DFT results

the Ba$_3$IrO$_7$(100) surface (space group P4/mbm, No. 127) (t$_{film}$ = 7.8 Å) was studied in PBEsol, where its electronic DOS in a window of about ±0.2 eV centered on the Fermi energy equals 0.596 states/eV per atom, its near-E$_F$ spin polarization equals 70.87 % and its highest spin moment of any atom equals 0.361 Bohr magnetons.
Ta$_2$MoN$_3$ (space group P$\bar{6}$m2, No. 187) was studied in r²SCAN, where its electronic DOS in a window of about ±0.2 eV centered on the Fermi energy equals 0.383 states/eV per atom.
the MoNi$_2$Si$_2$(100) surface (space group P4/mbm, No. 127) (t$_{film}$ = 13.4 Å) was studied in HSE06, where its electronic DOS in a window of about ±0.2 eV centered on the Fermi energy equals 0.305 states/eV per atom.
LaTeSe₂O (space group P4/nmm) was studied in PBEsol, where its electronic DOS in a window of about ±0.2 eV centered on the Fermi energy equals 0.153 states/eV per atom.
Within r²SCAN, Pd$_3$Cu$_2$ (space group P4/mmm, No. 123) is found to have an electronic DOS in a window of about ±0.2 eV centered on the Fermi energy of 0.898 states/eV per atom.
the YScSe$_2$(10$\bar{1}$0) surface (space group P$\bar{3}$m1, No. 164) (t$_{film}$ = 9.9 Å) was studied in MS-PBEl (remark: doubtful), where its electronic DOS in a window of about ±0.2 eV centered on the Fermi energy equals 0.655 states/eV per atom.
the Ca$_2$Ir$_2$InSn$_3$(010) surface (space group Cm, No. 8) (t$_{film}$ = 4.3 Å) was studied in HSE06, where its electronic DOS in a window of about ±0.2 eV centered on the Fermi energy equals 0.426 states/eV per atom.
A slab model of the (10$\bar{1}$0) surface of Hf$_6$AgSb$_2$ (slab thickness of about 13 Å, indexed in the ordered cell, Hf atoms nearest the surface replaced with Sc) was studied in r²SCAN, where its electronic DOS in a window of about ±0.2 eV centered on the Fermi energy equals 0.827 states/eV per atom.
Within HSEsol, the Ti$_8$Ta(110) surface (space group I4/mmm, No. 139) (t$_{film}$ = 18.4 Å) is found to have an electronic DOS in a window of about ±0.2 eV centered on the Fermi energy of 1.288 states/eV per atom.
the Tm$_2$Ni$_2$Al(010) surface (space group Immm, No. 71) (t$_{film}$ = 5.3 Å) was studied in PBEsol, where its electronic DOS in a window of about ±0.2 eV centered on the Fermi energy equals 4.378 states/eV per atom, its near-E$_F$ spin polarization equals -78.84 % and its highest spin moment of any atom equals 1.315 Bohr magnetons.
Within HSE06, Y$_2$Fe$_2$CSn$_2$ (space group C2/m, No. 12) is found to have an electronic DOS in a window of about ±0.2 eV centered on the Fermi energy of 0.376 states/eV per atom.
Within r²SCAN, the Hf$_5$In(10$\bar{1}$0) surface (space group P$\bar{6}$2m, No. 189) (t$_{film}$ = 14.1 Å) is found to have an electronic DOS in a window of about ±0.2 eV centered on the Fermi energy of 0.943 states/eV per atom.
the PtNi$_2$Si$_3$(11$\bar{2}$0) surface (space group R3m, No. 160) (t$_{film}$ = 7.4 Å) was studied in r2SCAN+rVV10, where its electronic DOS in a window of about ±0.2 eV centered on the Fermi energy equals 0.379 states/eV per atom.
Ag$_5$In$_2$Sn$_2$ (space group P$\bar{1}$, No. 2) was studied in r²SCAN, where its electronic DOS in a window of about ±0.2 eV centered on the Fermi energy equals 0.256 states/eV per atom.
the NbAu$_2$(10$\bar{1}$0) surface (space group P6/mmm, No. 191) (t$_{film}$ = 12.0 Å) was studied in HSEsol+SOC, where its electronic DOS in a window of about ±0.2 eV centered on the Fermi energy equals 0.562 states/eV per atom.
Within HSE06, a slab model of the (100) surface of BaCoNiP$_2$ (about 8 Å thick, with strontium in place of the outermost barium) is found to have an electronic DOS in a window of about ±0.2 eV centered on the Fermi energy of 0.313 states/eV per atom.